Simulation summary

The band of the symmetric Si-C stretch of CH3 bonded to Si (mixed with the symmetric Si-O stretch of O bonded to two Si; one mode per cell) at the reacting site after the step O-H* + SiMe3(NMe2) → O-SiMe3* + HNMe2 on α-quartz SiO$_{2}$(10$\bar{1}$0), vicinal silanol density 7.6 nm⁻² (1.3 nm² cell) was studied in PBEsol (remark: not checked against measurements; the product may have lower forms; less sure, as it couples to atoms that were held; rough, from few k-points), where its IR intensity per cell summed over both in-plane directions equals 23 km/mol.